| crystal | case | method | remark | result |
|---|---|---|---|---|
| interstitial H in amorphous In-Ga-Zn oxide (In:Ga:Zn = 3:2:1) | 174-atom sample no. 1, Fermi level at the conduction band minimum, against ½H2 | DD-PBE0 | a learned potential made the glass; not checked against measurements; includes a lasting rearrangement of the glass | formation energy E$_f$ at the most favorable site for OH with two neighboring trapped electrons at charge -1 -0.42 eV |
| O vacancy in amorphous In–Ga–Zn–O with a cation ratio In:Ga:Zn of 4:1:1 | realization no. 5 of the 174-atom cell, electron chemical potential at the CBM, atomic reference ½O$_2$ | HSE06 (relaxed in HSE06) | a learned potential made the glass; not checked against measurements | formation energy of the energetically most favourable site, charge 0 2.59 eV |
| H at an interstitial site in low-density amorphous InGaZnO$_4$, ρ = 5.24 g cm⁻³ | realization no. 8 of the 168-atom cell, electron chemical potential at the CBM, atomic reference ½H$_2$ | DD-PBE0 | a learned potential made the glass; not checked against measurements | formation energy of the energetically most favourable site, charge +1 -0.57 eV; formation energy of the charge -1 defect at its most stable site, with only hydrides counted in the -1 state 0.07 eV |
| interstitial H in amorphous In-Zn oxide (In:Zn = 2:1) | 168-atom sample no. 2, Fermi level at the conduction band minimum, against ½H2 | HSE06 | a learned potential made the glass; not checked against measurements | formation energy of the energetically most favourable site, charge +1 -1.67 eV; formation energy of the charge -1 defect at its most stable site, with only hydrides counted in the -1 state 0.93 eV |